Relaxed structures from a DFT study of N on O's site near the interface of amorphous Al2O3 on amorphous InGa3Zn2O8

They can include metastable forms and reference structures, such as a clean host or a free molecule. Learned potentials proposed many of the starting structures, and made any amorphous part.

A periodic cell (Al52Ga30In10NO157Zn20, net moment 1 μB), relaxed in HSE06:
270
Lattice="11 0 0 0 11 0 0 0 25.3497" pbc="T T T"
Ga 8.37 3.941 0.214
O 7.868 9.366 0.219
O 0.281 9.904 0.271
In 2.53 3.901 0.393
Zn 7.537 0.309 0.688
Zn 3.586 0.695 0.668
O 5.612 7.196 0.695
Ga 5.543 5.244 0.937
Ga 9.585 9.088 0.921
Ga 3.441 7.336 0.975
O 3.687 5.468 1.111
O 8.946 5.498 1.133
O 5.785 3.192 1.188
In 10.976 6.194 1.23
O 1.514 7.719 1.171
O 8.981 2.866 1.593
O 0.341 1 1.729
O 2.967 2.316 1.673
Zn 10.933 2.888 1.654
O 3.278 10.138 1.743
Zn 1.438 9.698 1.885
O 8.987 10.546 2.135
O 6.291 0.365 2.186
O 0.73 4.495 2.346
O 9.882 7.805 2.325
Ga 6.052 2.108 2.605
O 3.934 7.826 2.738
O 5.994 5.525 2.77
Zn 8.307 6.423 2.757
Ga 10.294 0.392 3.13
O 7.253 8.014 3.081
Zn 8.688 3.682 3.273
Ga 5.618 7.304 3.298
Ga 2.83 2.036 3.458
Ga 3.85 9.903 3.451
In 7.297 10.018 3.461
O 0.382 9.852 3.597
O 4.661 2.557 3.849
O 7.282 2.455 3.939
Zn 4.779 4.593 3.894
O 0.956 6.752 3.896
Ga 10.713 8.096 3.96
O 2.866 0.376 4.142
Ga 1.265 4.843 4.075
O 10.014 1.846 4.278
O 8.702 5.252 4.294
Zn 2.813 7.155 4.28
O 5.427 9.766 4.365
O 1.764 2.978 4.574
O 3.111 5.229 4.652
O 8.63 10.684 4.944
O 2.97 8.933 5.005
O 5.154 7.229 5.13
Zn 1.608 10.346 5.133
Ga 8.318 1.53 5.207
Ga 5.505 2.476 5.547
O 5.922 4.284 5.606
O 10.03 8.034 5.634
O 0.534 4.724 5.821
Zn 10.717 2.927 5.86
Ga 4.632 8.859 5.942
O 6.663 1.181 6.126
In 7.822 5 6.196
Zn 4.813 5.874 6.4
O 8.768 2.879 6.486
In 2.447 3.876 6.513
Zn 10.762 6.361 6.592
O 4.07 2.475 6.721
In 9.134 9.589 6.7
O 0.602 10.294 6.727
O 4.575 10.444 6.958
O 7.118 9.185 7.23
O 0.97 2.498 7.447
Ga 6.334 10.831 7.385
O 9.191 5.752 7.466
O 1.306 7.095 7.535
O 6.316 6.033 7.646
O 3.626 5.115 7.718
Zn 1.469 0.617 7.824
O 4.225 8.06 7.758
Ga 0.869 8.789 7.856
O 8.86 0.28 8.072
Ga 4.458 1.944 8.427
In 8.054 2.233 8.466
O 10.111 8.916 8.521
Ga 3.877 9.798 8.625
O 6.138 1.189 8.7
Zn 2.889 6.713 8.698
O 3.19 0.726 8.83
In 6.183 7.846 8.764
Ga 5.469 4.86 8.934
O 2.068 9.53 8.988
O 7.139 4.01 9.058
Ga 0.379 2.755 9.221
Zn 8.799 5.134 9.229
O 9.654 3.226 9.52
O 4.506 3.334 9.622
O 5.49 9.724 9.602
O 0.286 0.874 9.66
O 1.609 3.994 9.829
Ga 9.629 10.94 9.766
Ga 9.48 7.944 9.947
O 4.862 6.321 9.957
O 7.765 7.349 9.99
Zn 2.09 0.104 10.429
O 10.042 6.265 10.381
Zn 6.289 0.267 10.558
O 8.237 1.002 10.563
O 2.11 6.911 10.648
Ga 3.114 3.413 10.811
O 9.794 9.498 11.02
In 0.719 5.426 11.172
N 2.332 1.812 11.443
O 3.063 9.751 11.404
In 9.139 2.579 11.671
Zn 7.85 6.315 11.746
Ga 4.455 6.386 11.765
Ga 2.203 8.261 11.919
O 10.933 3.583 11.983
O 3.602 4.697 12.044
O 5.292 0.988 12.095
O 8.197 4.452 12.156
O 6.089 6.912 12.42
Zn 3.896 10.81 12.762
O 10.335 1.104 12.885
Ga 1.135 1.506 12.888
Ga 9.866 9.106 12.866
O 3.512 7.461 13.008
O 8.497 7.861 12.982
O 0.637 8.319 13.013
O 0.642 5.636 13.301
Ga 6.179 1.863 13.415
O 2.09 0.064 13.568
O 8.027 2.099 13.61
Ga 6.742 8.231 13.561
O 5.997 3.665 13.696
Al 0.057 4.045 13.699
Al 7.827 4.082 13.841
Zn 4.127 4.159 13.784
O 6.448 10.023 13.79
O 1.281 2.854 14.102
Al 0.72 7.047 14.292
O 9.721 10.023 14.455
Ga 9.461 0.952 14.605
O 9.549 4.017 14.611
O 7.517 5.6 14.806
Al 3.768 7.491 14.853
O 4.232 5.707 15.047
O 5.513 1.357 15.124
O 5.802 7.607 15.117
O 3.44 9.314 15.094
Al 2.066 10.48 15.209
O 2.113 6.791 15.281
O 10.352 7.277 15.341
Al 6.476 10.845 15.331
O 3.318 3.438 15.509
Al 5.905 5.787 15.647
Al 8.791 6.49 15.751
O 8.071 0.381 15.903
O 10.56 1.905 15.921
Al 1.469 2.529 15.87
Al 2.577 5.129 15.902
Al 9.991 8.99 15.955
O 0.72 9.649 16.046
O 2.318 0.985 16.067
O 0.883 4.29 16.137
O 8.307 8.218 16.102
Al 4.818 2.704 16.178
Al 9.874 3.571 16.411
O 5.864 4.123 16.495
O 5.789 9.798 16.542
Al 6.644 8.211 16.758
Al 4.128 9.357 16.759
O 9.047 5.179 16.943
O 8.162 2.869 16.962
O 4.098 7.647 17.009
O 6.754 6.373 17.188
Al 7.386 4.413 17.376
Al 8.052 1.209 17.481
O 2.713 5.315 17.639
O 2.943 10.207 17.613
O 4.396 1.947 17.671
O 1.629 2.541 17.823
Al 1.198 9.622 17.785
Al 2.765 1.036 17.932
O 10.277 9.117 18.103
O 10.388 3.467 18.231
Al 1.256 4.353 18.242
Al 2.949 6.984 18.165
O 1.489 7.963 18.245
O 6.628 0.612 18.337
O 9.457 0.816 18.479
O 6.934 8.529 18.483
O 0.98 0.204 18.601
Al 0.015 1.811 18.56
O 0.203 5.744 18.576
Al 7.342 6.828 18.949
Al 9.561 5.063 18.966
Al 10.841 7.437 18.962
O 7.598 4.784 19.094
O 9.085 6.868 19.095
Al 5.232 1.546 19.215
Al 9.561 10.255 19.343
Al 6.471 10.056 19.408
O 4.802 9.358 19.626
O 3.497 0.923 19.668
O 3.558 6.816 19.789
O 1.95 4.267 20.041
O 6.056 2.905 20.133
O 6.051 6.439 20.102
O 8.068 10.093 20.221
O 0.558 1.891 20.272
Al 1.076 0.148 20.486
Al 6.229 4.696 20.528
O 5.813 0.458 20.627
Al 4.996 7.838 20.627
O 2.189 9.74 20.588
O 9.874 4.71 20.688
O 0.28 7.493 20.679
Al 3.866 10.458 20.678
Al 3.023 5.49 20.798
O 10.533 10.319 20.777
Al 1.398 3.056 21.22
O 4.45 4.593 21.375
Al 6.667 1.813 21.481
Al 0.145 5.825 21.538
Al 1.821 8.148 21.53
O 6.345 8.623 21.564
O 1.905 6.258 21.921
O 3.688 8.231 21.877
Al 7.708 9.587 21.883
O 8.34 2.353 21.97
O 7.27 4.881 22.032
Al 8.953 4.218 22.143
O 2.767 2.45 22.236
O 1.099 0.387 22.28
O 0.522 3.999 22.39
O 4.003 10.942 22.478
Al 4.216 3.381 22.644
Al 10.717 10.174 22.592
O 9.187 9.062 22.717
O 7.201 0.112 22.841
O 5.707 2.449 22.838
O 9.883 6.037 22.777
Al 2.567 0.83 23.034
O 0.901 8.821 23.034
Al 6.652 5.78 23.434
O 5.088 6.414 23.405
Al 8.533 1.374 23.46
Al 9.335 7.48 23.543
Al 4.295 7.931 23.474
Al 5.467 10.823 23.509
O 10.029 0.483 23.87
O 9.326 3.77 23.933
O 7.66 7.122 24.019
Al 0.091 3.981 24.058
O 5.473 9.159 24.122
O 4.108 3.484 24.404
O 2.968 8.038 24.631
O 2.154 0.571 24.69
Al 5.766 2.595 24.759
O 6.697 4.598 24.82
Al 1.132 8.398 24.776
O 5.175 0.867 24.899
O 7.583 1.916 24.86
O 0.972 5.158 25.009
O 10.342 7.715 24.987
Al 6.657 8.201 25.045
O 0.563 2.607 25.063
Al 0.443 0.762 25.214

A periodic cell (Al52Ga30In10NO157Zn20, charge -1), relaxed in HSE06:
270
Lattice="11 0 0 0 11 0 0 0 25.3497" pbc="T T T"
Ga 8.371 3.934 0.218
O 7.865 9.359 0.217
O 0.28 9.897 0.268
In 2.53 3.894 0.401
Zn 7.543 0.308 0.695
Zn 3.591 0.679 0.675
O 5.607 7.187 0.694
Ga 9.582 9.082 0.919
Ga 5.542 5.244 0.952
Ga 3.441 7.331 0.989
O 3.684 5.462 1.114
O 8.943 5.491 1.133
O 5.781 3.189 1.193
In 10.973 6.189 1.236
O 1.511 7.713 1.177
O 8.982 2.856 1.591
O 0.331 0.984 1.738
O 2.964 2.302 1.672
Zn 10.932 2.872 1.657
O 3.276 10.114 1.738
Zn 1.429 9.701 1.888
O 8.977 10.543 2.124
O 6.279 0.357 2.18
O 0.731 4.482 2.334
O 9.868 7.798 2.317
Ga 6.042 2.1 2.609
O 5.983 5.526 2.786
Zn 8.289 6.401 2.76
O 3.93 7.811 2.756
Ga 10.27 0.384 3.145
O 7.247 7.996 3.094
Zn 8.704 3.648 3.289
Ga 5.61 7.301 3.353
Ga 2.826 2.022 3.46
Ga 3.837 9.868 3.453
In 7.282 10.007 3.455
O 0.366 9.842 3.588
O 7.278 2.442 3.93
O 4.652 2.539 3.851
Zn 4.771 4.579 3.907
O 0.937 6.741 3.884
Ga 10.697 8.086 3.954
O 2.86 0.353 4.128
Ga 1.255 4.824 4.067
O 9.988 1.854 4.277
O 8.688 5.233 4.293
Zn 2.792 7.139 4.302
O 5.418 9.713 4.352
O 1.751 2.959 4.566
O 3.089 5.217 4.619
O 8.64 10.678 4.906
O 2.959 8.918 5.019
Zn 1.598 10.338 5.127
Ga 8.285 1.511 5.217
O 5.139 7.202 5.174
Ga 5.481 2.444 5.56
O 5.907 4.256 5.607
O 9.992 8.014 5.616
O 0.494 4.706 5.795
Zn 10.684 2.91 5.879
Ga 4.627 8.847 5.973
O 6.629 1.124 6.095
In 7.8 4.981 6.194
Zn 4.786 5.83 6.439
O 8.73 2.863 6.494
In 2.404 3.86 6.521
Zn 10.733 6.343 6.573
O 4.047 2.48 6.718
In 9.089 9.572 6.674
O 0.523 10.306 6.669
O 4.561 10.438 6.957
O 7.076 9.146 7.18
O 0.951 2.482 7.439
Ga 6.32 10.81 7.439
O 9.167 5.74 7.456
O 1.258 7.107 7.505
O 3.519 5.142 7.684
O 6.295 5.976 7.671
Zn 1.453 0.586 7.803
O 4.206 8.062 7.799
Ga 0.818 8.8 7.801
O 8.771 0.25 8.045
Ga 4.444 1.98 8.436
In 8.059 2.238 8.495
O 10.074 8.94 8.512
Ga 3.854 9.825 8.646
O 6.133 1.238 8.681
Zn 2.844 6.72 8.681
O 3.187 0.749 8.814
In 6.173 7.826 8.763
O 2.016 9.605 8.874
Ga 5.534 4.848 9.037
Ga 0.405 2.759 9.24
O 7.186 4.013 9.164
Zn 8.851 5.133 9.243
O 9.675 3.23 9.505
O 5.55 9.774 9.516
O 0.243 0.866 9.599
O 4.485 3.372 9.62
Ga 9.611 10.914 9.72
O 1.625 4.012 9.812
Ga 9.483 7.941 9.947
O 4.908 6.33 9.977
O 7.772 7.328 9.979
O 10.104 6.28 10.342
Zn 2.009 0.195 10.391
Zn 6.331 0.277 10.546
O 8.261 1.019 10.53
O 2.167 6.958 10.64
Ga 3.079 3.332 10.852
O 9.777 9.498 11.007
In 0.784 5.453 11.161
O 3.062 9.803 11.278
N 2.488 1.738 11.555
In 9.147 2.593 11.663
Zn 7.813 6.311 11.747
Ga 4.418 6.401 11.765
Ga 2.234 8.35 11.908
O 10.93 3.622 11.954
O 3.58 4.708 12.031
O 5.431 0.999 12.075
O 8.195 4.46 12.166
Zn 3.647 0.294 12.439
O 6.068 6.932 12.426
Ga 1.146 1.532 12.838
Ga 9.87 9.095 12.848
O 10.321 1.155 12.87
O 3.492 7.489 13.008
O 8.514 7.834 12.969
O 0.643 8.312 12.979
O 0.683 5.635 13.291
Ga 6.217 1.862 13.435
O 1.948 10.992 13.547
O 8.054 2.135 13.647
Ga 6.758 8.243 13.558
O 6.001 3.667 13.721
Al 0.058 4.055 13.665
Zn 4.124 4.151 13.758
O 6.624 10.027 13.824
Al 7.837 4.085 13.853
O 1.258 2.86 14.105
Al 0.748 7.052 14.267
O 9.744 10.03 14.427
Ga 9.482 0.962 14.592
O 9.574 4.059 14.619
O 7.522 5.6 14.817
Al 3.764 7.5 14.837
O 4.236 5.712 15.037
O 5.555 1.359 15.143
O 5.809 7.612 15.117
O 3.405 9.284 15.138
Al 2.049 10.464 15.178
O 2.118 6.787 15.291
O 10.366 7.281 15.307
Al 6.517 10.844 15.343
O 3.328 3.434 15.503
Al 5.905 5.792 15.645
Al 8.815 6.487 15.735
O 8.114 0.378 15.924
O 10.568 1.911 15.932
Al 1.473 2.516 15.86
Al 2.594 5.127 15.902
Al 9.997 8.993 15.91
O 2.326 0.966 16.057
O 8.326 8.211 16.108
O 0.708 9.651 16.068
Al 4.835 2.706 16.169
O 0.904 4.284 16.179
Al 9.898 3.584 16.41
O 5.867 4.133 16.506
O 5.791 9.805 16.543
Al 6.646 8.213 16.749
Al 4.125 9.356 16.763
O 9.066 5.193 16.95
O 8.176 2.885 16.963
O 4.141 7.649 17.049
O 6.763 6.375 17.193
Al 7.396 4.43 17.37
Al 8.078 1.223 17.483
O 2.735 5.315 17.644
O 4.406 1.95 17.666
O 2.959 10.204 17.652
O 1.642 2.527 17.829
Al 1.206 9.619 17.798
Al 2.778 1.03 17.924
O 10.4 3.469 18.239
Al 1.264 4.353 18.222
Al 2.971 6.984 18.173
O 10.299 9.111 18.157
O 6.646 0.626 18.337
O 1.508 7.958 18.255
O 9.464 0.822 18.504
O 6.948 8.54 18.476
O 0.984 0.201 18.616
Al 0.03 1.811 18.563
O 0.216 5.747 18.589
Al 7.354 6.838 18.942
Al 9.572 5.065 18.967
Al 10.852 7.443 18.971
O 7.607 4.785 19.095
O 9.094 6.867 19.112
Al 5.242 1.556 19.21
Al 6.486 10.071 19.388
Al 9.568 10.255 19.36
O 3.514 0.932 19.671
O 4.832 9.363 19.659
O 3.568 6.819 19.805
O 1.959 4.266 20.042
O 6.061 2.918 20.132
O 6.065 6.448 20.102
O 8.067 10.079 20.232
O 0.564 1.89 20.282
Al 1.077 0.149 20.496
Al 6.243 4.706 20.521
O 5.832 0.472 20.628
Al 5.01 7.839 20.649
O 2.199 9.745 20.602
O 9.881 4.706 20.692
O 0.29 7.495 20.691
Al 3.874 10.468 20.679
Al 3.028 5.488 20.8
O 10.532 10.328 20.799
Al 1.406 3.058 21.22
O 4.458 4.597 21.379
Al 6.669 1.831 21.477
Al 0.152 5.824 21.537
Al 1.831 8.146 21.537
O 6.35 8.594 21.622
O 1.91 6.251 21.929
O 3.69 8.227 21.893
Al 7.708 9.576 21.894
O 8.342 2.35 21.978
O 7.276 4.88 22.035
Al 8.961 4.221 22.148
O 2.773 2.45 22.24
O 1.105 0.386 22.294
O 0.526 3.994 22.396
O 4.013 10.945 22.481
Al 4.22 3.385 22.647
Al 10.722 10.171 22.604
O 9.191 9.056 22.727
O 5.712 2.455 22.841
O 9.885 6.034 22.776
O 7.205 0.098 22.858
Al 2.575 0.83 23.041
O 0.908 8.818 23.042
Al 6.654 5.773 23.439
O 5.088 6.405 23.414
Al 8.527 1.361 23.462
Al 9.335 7.473 23.546
Al 4.298 7.924 23.486
Al 5.472 10.816 23.516
O 10.028 0.479 23.878
O 9.329 3.774 23.938
O 7.663 7.112 24.031
Al 0.095 3.973 24.062
O 5.464 9.158 24.145
O 4.106 3.482 24.406
O 2.968 8.026 24.64
O 2.157 0.566 24.696
Al 5.765 2.597 24.762
O 6.695 4.59 24.826
Al 1.135 8.389 24.782
O 5.173 0.868 24.898
O 7.583 1.913 24.862
O 0.973 5.152 25.012
O 10.345 7.706 24.988
Al 6.654 8.193 25.05
O 0.563 2.597 25.066
Al 0.444 0.755 25.219

A periodic cell (Al52Ga30In10NO157Zn20, charge -1), relaxed in HSE06:
270
Lattice="11 0 0 0 11 0 0 0 25.3497" pbc="T T T"
Ga 8.378 3.928 0.229
O 7.885 9.361 0.219
O 0.289 9.892 0.275
In 2.534 3.887 0.436
Zn 7.596 0.317 0.698
Zn 3.593 0.661 0.674
O 5.602 7.191 0.67
Ga 9.599 9.064 0.929
Ga 5.548 5.24 0.95
Ga 3.46 7.337 0.981
O 3.695 5.464 1.105
O 8.974 5.476 1.135
O 5.796 3.171 1.195
In 0.003 6.174 1.245
O 1.526 7.708 1.169
O 8.989 2.838 1.599
O 2.975 2.277 1.682
Zn 10.938 2.854 1.67
O 3.294 10.083 1.725
O 0.347 0.967 1.761
Zn 1.441 9.694 1.902
O 9.015 10.532 2.136
O 6.31 0.333 2.156
O 0.775 4.452 2.329
O 9.896 7.779 2.317
Ga 6.071 2.071 2.606
O 6.007 5.506 2.773
Zn 8.31 6.354 2.772
O 3.959 7.792 2.755
O 7.279 7.967 3.057
Ga 10.305 0.361 3.188
Zn 8.737 3.584 3.329
Ga 5.642 7.28 3.354
Ga 3.865 9.821 3.442
In 7.318 9.98 3.43
Ga 2.855 1.984 3.475
O 0.398 9.812 3.618
O 4.684 2.494 3.849
O 7.313 2.372 3.935
Zn 4.807 4.541 3.908
O 0.959 6.704 3.88
Ga 10.725 8.052 3.958
O 2.884 0.304 4.119
Ga 1.295 4.775 4.077
O 10.011 1.818 4.34
O 8.694 5.185 4.308
Zn 2.817 7.108 4.298
O 5.462 9.67 4.316
O 1.791 2.924 4.586
O 3.122 5.198 4.582
O 8.662 10.615 4.923
O 3.034 8.871 5.029
Ga 8.302 1.451 5.249
O 5.229 7.151 5.178
Zn 1.667 10.272 5.163
Ga 5.493 2.382 5.569
O 5.932 4.194 5.6
O 9.99 7.936 5.606
O 0.506 4.667 5.795
Zn 10.666 2.91 6.036
Ga 4.743 8.811 5.96
O 6.649 1.075 6.114
In 7.808 4.943 6.212
Zn 4.804 5.775 6.428
O 8.735 2.799 6.554
In 2.386 3.795 6.566
Zn 10.759 6.298 6.597
O 4.044 2.424 6.705
In 9.037 9.439 6.66
O 0.594 10.237 6.707
O 4.642 10.397 6.949
O 7.02 9.023 7.128
O 9.198 5.662 7.481
Ga 6.411 10.763 7.504
O 0.975 2.506 7.594
O 3.51 5.113 7.634
O 1.231 7.087 7.569
O 6.319 5.87 7.68
Zn 1.357 0.617 7.808
O 4.231 8.002 7.768
Ga 0.83 8.789 7.896
O 8.55 0.108 8.054
Ga 4.41 1.898 8.412
In 8.089 2.183 8.548
O 10.037 8.905 8.515
Zn 2.84 6.652 8.65
Ga 3.87 9.768 8.581
O 6.11 1.23 8.706
O 3.163 0.639 8.762
In 6.145 7.754 8.754
O 2.088 9.409 9.03
Ga 5.616 4.769 9.076
O 7.269 3.958 9.269
Zn 9.002 5.004 9.266
O 0.152 0.621 9.489
O 5.547 9.742 9.516
Ga 0.593 2.636 9.591
O 9.777 3.099 9.583
O 4.476 3.321 9.585
O 1.624 4.281 9.743
Ga 9.518 10.822 9.714
Ga 9.427 7.899 9.942
O 4.912 6.244 9.957
O 7.723 7.309 9.995
O 10.117 6.283 10.343
Zn 2.017 0.083 10.364
Zn 6.261 0.288 10.548
O 8.205 0.98 10.549
Ga 3.019 3.454 10.73
O 2.327 6.945 10.76
N 1.897 1.955 11.027
O 9.679 9.436 11.028
In 0.786 5.508 11.203
O 3.074 9.827 11.402
In 9.096 2.622 11.654
Zn 7.662 6.304 11.724
Ga 4.256 6.437 11.701
O 10.831 3.734 12
O 3.548 4.68 12.028
Ga 2.207 8.369 11.973
O 5.28 1.062 12.075
O 8.103 4.48 12.157
O 5.932 6.981 12.381
Ga 1.088 1.617 12.697
Zn 3.83 10.979 12.706
O 10.287 1.175 12.846
Ga 9.774 9.074 12.861
O 8.409 7.829 13.009
O 0.601 8.367 13.005
O 3.437 7.51 13.086
O 0.708 5.688 13.333
Ga 6.155 1.91 13.416
O 2.046 0.195 13.503
Ga 6.646 8.255 13.527
O 7.998 2.148 13.618
O 5.957 3.7 13.747
Al 0.051 4.112 13.706
Al 7.798 4.117 13.848
Zn 4.09 4.208 13.764
O 6.442 10.055 13.778
O 1.275 2.881 14.021
Al 0.73 7.109 14.301
O 9.682 10.052 14.421
Ga 9.45 0.992 14.562
O 9.528 4.092 14.607
O 7.474 5.627 14.817
Al 3.73 7.537 14.893
O 5.492 1.382 15.12
O 4.186 5.738 15.063
O 5.763 7.637 15.12
O 3.385 9.381 15.092
Al 2.014 10.551 15.13
O 10.328 7.327 15.312
Al 6.466 10.874 15.314
O 2.077 6.852 15.352
O 3.286 3.463 15.5
Al 5.864 5.815 15.65
Al 8.773 6.527 15.713
Al 1.458 2.558 15.801
O 8.061 0.414 15.89
O 10.545 1.95 15.879
Al 2.543 5.162 15.893
Al 9.956 9.035 15.929
O 2.296 1.012 16.049
O 0.689 9.71 16.015
O 0.856 4.314 16.078
O 8.284 8.246 16.103
Al 4.797 2.74 16.16
Al 9.867 3.618 16.389
O 5.834 4.157 16.511
O 5.766 9.836 16.529
Al 6.615 8.244 16.747
Al 4.094 9.425 16.74
O 8.151 2.914 16.947
O 9.032 5.231 16.934
O 4.065 7.709 16.996
O 6.714 6.407 17.194
Al 7.37 4.458 17.362
Al 8.04 1.25 17.461
O 2.684 5.342 17.634
O 2.931 10.254 17.64
O 4.381 1.979 17.658
O 1.611 2.577 17.803
Al 1.183 9.668 17.753
Al 2.75 1.079 17.916
Al 2.92 7.021 18.146
O 10.259 9.157 18.09
O 10.381 3.506 18.213
O 1.467 8.009 18.231
O 6.62 0.65 18.327
Al 1.24 4.377 18.251
O 9.443 0.86 18.469
Al 0.007 1.848 18.548
O 6.913 8.565 18.475
O 0.955 0.236 18.595
O 0.192 5.781 18.566
Al 7.327 6.864 18.939
Al 9.546 5.102 18.953
Al 10.827 7.478 18.952
O 7.592 4.819 19.084
O 9.071 6.907 19.097
Al 5.223 1.585 19.203
Al 9.554 10.297 19.331
Al 6.462 10.092 19.399
O 4.795 9.393 19.633
O 3.485 0.971 19.664
O 3.54 6.843 19.77
O 1.937 4.288 20.041
O 6.055 2.938 20.125
O 6.04 6.467 20.099
O 8.061 10.123 20.21
O 0.55 1.919 20.264
Al 1.067 0.174 20.479
Al 6.229 4.726 20.527
O 5.804 0.495 20.616
Al 4.987 7.868 20.623
O 2.188 9.77 20.592
O 9.873 4.732 20.671
O 0.279 7.522 20.669
Al 3.859 10.504 20.666
Al 3.017 5.514 20.787
O 10.524 10.346 20.772
Al 1.391 3.073 21.224
O 4.438 4.61 21.369
Al 6.662 1.847 21.474
Al 0.136 5.85 21.522
Al 1.821 8.171 21.526
O 6.34 8.646 21.559
O 1.892 6.271 21.912
O 3.683 8.23 21.879
Al 7.71 9.602 21.872
O 8.34 2.367 21.968
O 7.275 4.894 22.03
Al 8.97 4.245 22.147
O 2.76 2.472 22.244
O 1.093 0.413 22.275
O 0.494 4 22.392
O 4 10.96 22.469
Al 10.717 10.188 22.59
Al 4.21 3.408 22.654
O 9.186 9.068 22.706
O 7.198 0.12 22.834
O 5.706 2.477 22.835
O 9.866 6.052 22.754
Al 2.564 0.845 23.038
O 0.905 8.838 23.032
Al 6.658 5.778 23.445
O 5.092 6.407 23.382
Al 8.53 1.376 23.452
Al 9.333 7.489 23.542
Al 4.299 7.922 23.474
Al 5.465 10.823 23.501
O 10.023 0.478 23.87
O 9.328 3.782 23.939
O 7.661 7.127 24.023
Al 0.096 3.958 24.07
O 5.476 9.159 24.117
O 4.104 3.486 24.415
O 2.972 8.028 24.627
O 2.154 0.56 24.69
Al 5.76 2.592 24.765
O 6.703 4.598 24.833
Al 1.14 8.393 24.777
O 5.162 0.87 24.881
O 7.586 1.914 24.856
O 0.982 5.135 25.012
O 10.355 7.705 24.977
Al 6.66 8.208 25.05
O 0.55 2.58 25.074
Al 0.446 0.743 25.233
